We ran r2SCAN+rVV10 on Sb3AsO6 (space group Pc) and found that its bulk elastic modulus is 21 GPa.
When LuMgFeO4 (space group R3m) is calculated with r2SCAN+U, the bulk elastic modulus is 160 GPa.
We ran r2SCAN+rVV10 on Nb2Ru4CdSn (space group I4_1/amd) and found that its bulk elastic modulus is 239 GPa.
Measurements on LiBr (rocksalt, Fm-3m) find a bulk modulus of 23.8 GPa (293 K). When wurtzite LiBr (space group P63mc) is calculated with r2SCAN, the bulk elastic modulus is 21 GPa.
We ran r2SCAN on Pr23Ru7Tl4 (space group P6_3mc) and found that its bulk elastic modulus is 54 GPa.
When BaPbV2O7 (space group Cc) is calculated with r2SCAN+rVV10, the bulk elastic modulus is 60 GPa.
We ran r2SCAN+rVV10 on CdZnS2 (space group I-42d) and found that its bulk elastic modulus is 72 GPa.
We ran r2SCAN on half-Heusler LiCdAs (space group F-43m) and found that its bulk elastic modulus is 52 GPa.
We ran r2SCAN on GaTi3N2 (space group P6_3/mmc) and found that its bulk elastic modulus is 196 GPa.
When YCuSn (space group P6_3mc) is calculated with r2SCAN, the bulk elastic modulus is 84 GPa.
We ran r2SCAN on KInSb4 (space group Fdd2) and found that its bulk elastic modulus is 27 GPa.
We ran r2SCAN on Au4Ga3RhO8 (space group P6_3/mmc) and found that its bulk elastic modulus is 180 GPa.
As measured, P (R-3m) has a bulk modulus of 46 GPa (rhombohedral, powder, high-pressure phase, extrapolated to zero pressure, diamond anvil XRD). When A7 P (space group R-3m) is calculated with r2SCAN+D4, the bulk elastic modulus is 67 GPa.
We ran r2SCAN on AcMgCdAl2 (space group I-4m2) and found that its bulk elastic modulus is 58 GPa.
When Rb3Cu5Se5 (space group C222_1) is calculated with PBEsol, the bulk elastic modulus is 30 GPa.
When GeClF2 (space group I4/mcm) is calculated with r2SCAN+rVV10, the bulk elastic modulus is 39 GPa.
When CrRh3 (space group P6_3/mmc) is calculated with r2SCAN, the bulk elastic modulus is 233 GPa.
We ran r2SCAN on Ag3Sn (space group P63/mmc) and found that its bulk elastic modulus is 88 GPa.
When BaZn2Ga2 (space group I4/mmm) is calculated with PBEsol, the bulk elastic modulus is 56 GPa.
When Cs5SnAs2P (space group Pnma) is calculated with r2SCAN+rVV10, the bulk elastic modulus is 17 GPa.
We ran r2SCAN on PbBi6O12 (space group P1) and found that its bulk elastic modulus is 100 GPa.
We ran PBEsol on Mg14Ti7O12N9 (space group P-3m1) and found that its bulk elastic modulus is 196 GPa.
When Mn4Ni2Al3 (space group I4/mmm) is calculated with r2SCAN, the bulk elastic modulus is 90 GPa.
Experiment gives InN (Fm-3m) a bulk modulus of 170 GPa (rocksalt). When rock-salt indium mononitride is calculated with r2SCAN, the bulk elastic modulus is 186 GPa.
We ran r2SCAN on Na4Ag2O (space group I4/mmm) and found that its bulk elastic modulus is 39 GPa.
When NaPtGa2Al4 (space group P4/mmm) is calculated with r2SCAN, the bulk elastic modulus is 80 GPa.
When Cu5AgBe4 (space group P4mm) is calculated with r2SCAN, the bulk elastic modulus is 146 GPa.
When LiAuSn (space group P6_3/mmc) is calculated with r2SCAN, the bulk elastic modulus is 70 GPa.
When Rb4SnO4 (space group P2_12_12_1) is calculated with r2SCAN, the bulk elastic modulus is 29 GPa.
We ran r2SCAN on Cs4Hg3Zn3Ge2Se12 (space group C2/c) and found that its bulk elastic modulus is 26 GPa.
When Ti3Ta7 (space group P2/m) is calculated with PBEsol, the bulk elastic modulus is 171 GPa.
We ran r2SCAN on V2Mo (space group P-3m1) and found that its bulk elastic modulus is 219 GPa.